First-principles data

the reaction Rh(acac)* + O* → Rh* + CH3C(O)2CHC(CH3)O* on Rh(211), acac: acetylacetonate by r2SCAN+rVV10//rev-vdW-DF2 (remark: this method puts whole depositions too far uphill; the slab's lower magnetic state isn't used) → ΔE_rxn (species adsorbed separately) 0.66 eV
Ru (0001), bare, HfCl4 adsorbed on a full inhibitor layer of bis(dimethylamino)dimethylsilane (bound by SiMe2(NMe2)2 → SiC6H17N2* + ½ H2; 1.9 per nm²), surface cell area 1.57 nm² by transition-state theory on r2SCAN+rVV10 (remark: not checked against measurements; with estimated vibrations) → molecular desorption activation energy from the local Arrhenius slope at 250 °C 0.79 eV, log10 of the frequency factor for molecular desorption in s⁻¹ at 250 °C 17.6, log10 of the molecular desorption rate constant in s⁻¹ at 150 °C 8.1, log10 of the molecular desorption rate constant in s⁻¹ at 250 °C 9.9, log10 of the molecular desorption rate constant in s⁻¹ at 350 °C 11.2
a-Al₂O₃ (7.2 OH/nm²), reaction MoO2Br2 → MoO2Br* + Br*, supercell area 1.11 nm², p_gas = 10 Pa by transition-state theory on HSE06-D3(BJ)//r2SCAN+rVV10 (remark: r2SCAN+rVV10 missed its lab check on sticking probabilities; includes a surface proton's move; one patch of a glass that a learned potential made; other bonds change too; the slab has a lower form; with estimated vibrations) → log10 of the forward rate constant from the adsorbed state (s⁻¹) at 250 °C 1.4
a-SiO₂ with a surface fluorine concentration of 4.1 at./nm², etch step (*O)SiF3 + CF4(g) → *OCF3 + SiF4(g) (CF4 breaking the last Si-O back bond; once the site has reacted with 1 HF), initial coordination shell of the reacting Si: 3 F at 1.56, 1.57 and 1.57 Å plus 1 O at 1.61 Å, scissile bond 1.61 Å, supercell area 1.45 nm² by r2SCAN+rVV10 (remark: one patch of a glass that a learned potential made; one site of one small amorphous model; the surface is metastable, as it has a lower form) → outward dipole moment of the cell at the TS relative to the unreacted surface 0.39 e Å, shift in the out-of-plane dipole per cell relative to the pre-step surface (positive toward vacuum, after reaction and loss of any volatile product) 0.01 e Å
zinc blende SiGe, interstitial boron (Bᵢ), atomically ordered alloy, net magnetization 0 μB/cell (q = +1), 1 μB/cell (q = 0), metastable structure at q = +1 by HSE (remark: one charge is never the lowest (negative U); such values missed their lab check) → E_rel (q = +1, from the q = 0 geometry) 0.25 eV, Huang–Rhys factor in charge state +1, starting from the geometry of charge state 0 18, effective phonon frequency ħΩ for charge state +1 in the +1/0 configuration coordinate diagram 14 meV, E_rel (q = 0, from the q = +1 geometry) 0.09 eV, Huang–Rhys factor in charge state 0, starting from the geometry of charge state +1 7.7, effective phonon frequency ħΩ for charge state 0 in the +1/0 configuration coordinate diagram 11 meV
an isolated pair of neutral Na and P atoms, lowest electronic state found by scalar-relativistic r2SCAN → highest occupied molecular orbital energy at a separation of 2.4 Å -3.84 eV
SiN(C(CH₃)(NCH₃))(CH₃) adsorbed at the (0001) facet of Co by rev-vdW-DF2 → nearest surface Co distance from adsorbate N 2.03 Å, nearest surface Co distance from adsorbate Si 2.17 Å, max. C-N bond length (adsorbate) 1.47 Å, d_C–C of the adsorbed species 1.50 Å, N–Si bond length in the adsorbate 1.76 Å
the reaction HCl* → Cl* + H* on Si-terminated tetragonal MoSi2(112) precovered with 9.7 F per nm², 1.24 nm² cell by harmonic transition-state theory on optB88-vdW//rev-vdW-DF2 (remark: the same calculation in rev-vdW-DF2 missed its lab check on clean surfaces' barriers; the surface itself rearranges; may include a further rebuilding of the surface; any barrier to entering the layer is left out) → log10 of the reactive sticking coefficient at 300 °C, neglecting site blocking by the layer -4.4
clean (10-10) face of AlN, reaction Zn (adatom) + Al (top layer) → Zn (top layer) + Al (adatom) (an adatom's exchange into the top layer), 1.23 nm² supercell by r2SCAN+rVV10 (remark: not checked against measurements) → reaction energy ΔE 1.57 eV
a single Ir adatom on bare Ge(100), with buckled dimers (p(2×2)) by r2SCAN+rVV10 (remark: a lower site may have been missed; the adatom is metastable, as it's lower once it enters or rearranges the surface) → distance to the closest Ge atom at the energetically most favorable site 2.28 Å, height h at the preferred adsorption site, above the top atom of the clean surface 0.09 Å, Bader charge q in the most favorable site -0.74 e, adatom spin moment magnitude (Hirshfeld) at the preferred adsorption site 0.02 μB
L10 PtHg, r2SCAN-optimized geometry by HSE06 + Boltzmann transport with a constant mean free path (remark: not checked against measurements) → three-axis average of the transverse orbital MR at a field-mean free path product of 100 T nm 0.41 %, three-axis average of the transverse orbital MR at a field-mean free path product of 1000 T nm 15 %, longitudinal Lorentz-force magnetoresistance Δρ/ρ0 (three-axis mean, B × mean free path = 100 T nm) 0.096 %, longitudinal Lorentz-force magnetoresistance Δρ/ρ0 (three-axis mean, B × mean free path = 1000 T nm) 1.8 %
iridium (Fm-3m), free-standing (111) slab, 0.22 nm thick,, 1 ML thick by PBEsol on rescaled r2SCAN geometries (remark: the relaxation wasn't fully converged) → density of states at the Fermi level 2.55 states/(eV atom)
low-density amorphous InGaZnO₄ (5.24 g/cm³), In atom (bonded to 5 O at 2.03 to 2.18 Å), defect-free, melt-quenched sample 4 by HSE06 on r2SCAN geometries (remark: such values missed their lab check, which had only other elements; a learned potential made the glass) → ¹¹⁵In C_Q -180 MHz
gaseous PdCp(allyl), name: (allyl)(cyclopentadienyl)palladium by binary-encounter-Bethe (BEB) theory on Hartree-Fock orbitals with an ωB97M-V threshold (remark: not checked against measurements; Hartree-Fock's electronic state may differ from DFT's) → electron-impact total ionization cross section (TICS) at 8 eV 0.211 Å², electron-impact total ionization cross section (TICS) at 10 eV 1.22 Å², electron-impact total ionization cross section (TICS) at 12 eV 2.26 Å², electron-impact total ionization cross section (TICS) at 15 eV 4.50 Å², electron-impact total ionization cross section (TICS) at 20 eV 9.17 Å², electron-impact total ionization cross section (TICS) at 30 eV 16.3 Å²
Cu (Fm-3m), Al-O pair (Al on Cu's site and interstitial O), 108-site supercell, 1.73 Å apart, sharing no host neighbours, O beside 3 Cu by r²SCAN → relaxation volume change ΔV_rel on pairing 1.6 Å^3, maximum host-atom displacement 0.29 Å, Bader charge on Al 1.98 e, minimum Al-Cu distance 2.38 Å, displacement of Al from the ideal lattice site 0.30 Å, Bader charge on O -1.30 e
β-Si3N4(0001) with 6.0 NH2 and 6.0 NH per nm², surface N atom (bonded to 2 H and 2 Si; donating 2 H bonds to N; 1.4 Å below the adsorbate-free surface's top heavy atom) beside the adsorbed product of the step N-TaCl4* + NH3 → N-TaCl3(NH2)* + HCl (earlier: TaCl5 binds at N-H and loses Cl as HCl), coverage 0.67 per nm² by PBEsol ΔSCF on r2SCAN+rVV10 geometries (remark: its lab check passed, but had no case like this; the product may have lower forms) → N 1s BE (vs. E_vac of the adsorbate-free surface, one-point calibration to experiment) 402.76 eV, N 1s CLS relative to the substrate component 2.21 eV
dissociation of adsorbed SiH₂F₂ into adsorbed SiH₂F and F on Mo(110) by harmonic transition-state theory on RPBE//rev-vdW-DF2 (remark: it probably has a faster way to split) → lg(k_fwd/s⁻¹) at 200 °C 7.6, lg(k_fwd/s⁻¹) at 300 °C 8.5, lg(k_fwd/s⁻¹) at 400 °C 9.1, log10 of the reverse rate constant in s⁻¹ at 300 °C, per site at unit coverages 8.1, reactive sticking coefficient at 300 °C (log10) 0.0
SiBr₂Cl* → SiBr₂* + Cl* on the Si/Ti-terminated C54-TiSi₂(131) surface (lattice parameters a < b < c) by optB88-vdW//rev-vdW-DF2 (remark: the same calculation in rev-vdW-DF2 missed its lab check; a reactant or product has no intact minimum; further bonds break past the saddle) → energy barrier for the surface reaction from the adsorbed initial state 0.10 eV
gas-phase dissociative electron attachment e⁻ + Sb(NMe2)3 → Sb(NMe2)2⁻ + NMe2 by PBE0-D3(BJ)//ωB97X-D3(BJ) (remark: not checked against measurements) → thermodynamic energy threshold E_thr at 0 K 1.18 eV
amorphous multicomponent oxide with In, Ga and Zn cations in a mole ratio of 1:2:1, O atom (neighbours Ga at 1.82 Å (which has 4 O), In at 2.21 Å (4 O), In at 2.24 Å (6 O); 4.9 Å from the defect) at an O vacancy holding one H (charge 0; as H on metal; the missing O was bonded to 1 In and 2 Ga; nearest metals Ga at 1.9 Å, Ga at 1.9 Å, Zn at 3.0 Å, Ga at 3.1 Å and Ga at 3.2 Å) by r²SCAN (remark: a learned potential made the glass; this form is never the stable one in HSE06) → s contribution to the local spin moment in the PAW sphere 0.007 electrons, atomic p spin population (PAW sphere) 0.047 electrons
α-AlF₃(01-12) with a single AlF₃ ad-unit, reaction Al* + 3 F* + 2 SiH4(g) → AlH2F(g) + 2 SiH3F(g) at the added Al atom (originally bonded to 5 F), 1.92 nm² supercell by RPBE//r2SCAN+rVV10 (remark: r2SCAN+rVV10 missed its lab check on which materials etch) → overall energy of reaction per atom etched 2.96 eV
amorphous Ga-Zn oxide (Ga:Zn = 1:1), O atom (bonded to 2 Ga and 2 Zn; 3.90 Å from the defect) at interstitial H (charge -1; as a hydroxyl; nearest metals Ga at 2.2 Å, Ga at 2.4 Å, Zn at 2.4 Å, Zn at 2.6 Å and Zn at 2.7 Å) by LAK on r2SCAN geometries (remark: such values missed their lab check; a learned potential made the glass; metals trap two of the electrons, and in HSE06 such forms are almost never as stable as charge +1; includes a lasting rearrangement of the glass; the sign means little, as η is near 1) → nuclear quadrupole coupling constant C_Q of ¹⁷O 2.56 MHz
Si(110), with one H on each top Si atom, after adsorbing 4.8 H per nm², 1.25 nm² cell by r2SCAN+rVV10 (remark: a rebuilt layer, which a real surface needn't reach) → average Bader charge on added H atoms coordinated to 1 Si -0.67 e, average H–Si bond length of added H bonded to 1 Si 1.488 Å
amorphous ternary oxide containing indium and zinc in a mole ratio of 1 to 2, In atom (bonded to 6 O; 3.83 Å from the defect) at an O vacancy holding one H (charge -1; as H on metal; the missing O was bonded to 1 In and 2 Zn; nearest metals Zn at 1.8 Å, Zn at 2.0 Å, In at 2.2 Å, In at 3.2 Å and Zn at 3.3 Å) by r²SCAN (remark: such values missed their lab check, which had only other elements; a learned potential made the glass; it may ionize in a larger cell; metals trap two of the electrons, and in HSE06 such forms are almost never as stable as charge +1) → ¹¹⁵In C_Q 126 MHz, quadrupole asymmetry parameter η 0.70